DFT results

r²SCAN+rVV10 with HSE06 band edges gives the ScAl3N4(010) [Cm] [wurtzite (11-20)]/AlInP2(100) [P-4m2] [zincblende (110)] interface a valence band offset Ev(ScAl3N4) − Ev(AlInP2) of -1.84 eV and a conduction band offset Ec(ScAl3N4) − Ec(AlInP2) of 1.01 eV.

r²SCAN+rVV10 with dielectric-dependent hybrid r²SCAN band edges predicts that the CuInS2(110) [I-42d]/Si3Ge(112) [P-4m2] [diamond structure (110)] interface (remark: not checked against measurements) has a valence band offset Ev(CuInS2) − Ev(Si3Ge) of -0.67 eV and a conduction band offset Ec(CuInS2) − Ec(Si3Ge) of -0.31 eV.

r²SCAN+rVV10 with HSE06 band edges gives monolayer InSe stacked on monolayer HfS2 (remark: this method failed a lab check: barrier for holes) a valence band offset Ev(HfS2) − Ev(InSe) of -0.389 eV.

r²SCAN+rVV10 gives the fluorite-type CaF2(110)/Ag(001) interface an equilibrium interfacial distance d0 of 2.71 angstrom.

HSE06 + SOC predicts that the junction between Ge0.875Sn0.125 and In0.3125Ga0.6875P on a (110) GaAs substrate has a valence band offset Ev(Ge0.875Sn0.125) − Ev(In0.3125Ga0.6875P) of 1.219 eV, a computed band gap of Ge0.875Sn0.125 of 0.268 eV and a computed band gap of In0.3125Ga0.6875P of 1.924 eV.

r2SCAN gives ZnO(0001) contacted by Re2P a specific interfacial energy of 1.83 J/m².

r²SCAN+rVV10 with HSE06 band edges predicts that the Zr3GeO8(001) [I-42m]/K2PtCl6(100) [Fm-3m] interface has a valence band offset Ev(Zr3GeO8) − Ev(K2PtCl6) of -1.30 eV and a conduction band offset Ec(Zr3GeO8) − Ec(K2PtCl6) of 1.49 eV.

r²SCAN+rVV10 predicts that I41/a CaWO4(001) on P-4m2 Si3Ge(112) [diamond structure (110)] has a separation work of 0.58 J/m², a shortest nearest-neighbor distance across the interface of 1.75 angstrom and an interfacial dipole shift of -1.31 eV.

r²SCAN+rVV10 predicts that the HfMo2(111) [Fd-3m]/BeO(0001)A [P63mc] interface has a shortest nearest-neighbor distance across the interface of 2.28 angstrom and an interfacial dipole shift of 0.94 eV.

r²SCAN with HSE06 band edges predicts that 4H-SiC(000-1) contacted by YNi3 (remark: this method failed its lab check) has an n-type barrier height of 1.10 eV and a p-type barrier height of 2.04 eV.

r²SCAN+rVV10 with HSE06 band edges gives the Bi(01-12)–1L PtSe2 interface (remark: this method failed a lab check: a barrier's change between two contacts, against spectra) an n-type barrier height of 0.633 eV and a p-type barrier height of 1.109 eV.

r2SCAN gives SiGe(001) contacted by LaC2 a specific interfacial energy of -0.12 J/m².